DFT results

rhombohedral Ga4In3P6As (R3m) by DSH -> calculated band gap 1.64 eV
cubic WHfK2O6 (Fm-3m) by HSE06 -> bulk modulus 191 GPa